Simulation summary

| Formula | Space group | Case | Method | Remark | Result |
|---|---|---|---|---|---|
| Be3ZnS3Se | R3m | - | PET-MAD-S 1.6+D3(BJ) (machine-learned potential) | without LO-TO splitting | highest-frequency Γ mode without LO–TO splitting 636 cm^-1 |
| Rh₅Mg | P6̄2m | -1% biaxial strain parallel to (0001) | DFT (r2SCAN) | - | a-axis lattice constant 4.670 Å; lattice parameter c 4.413 Å; volumetric mass density 10.73 g/cm³; mean nearest-neighbor separation 2.678 Å; min. Rh–1NN distance 2.664 Å; longest Rh bond length in the first coordination shell 2.762 Å |